DFT results

- PbSn5O8 (P2/m, monoclinic): HSE06 (remark: doubtful: it includes the strain energy of another functional's geometry) ΔH_mix relative to Pb3O4 (Pbam) and Sn3O4 (Pbam) 122.4 meV per atom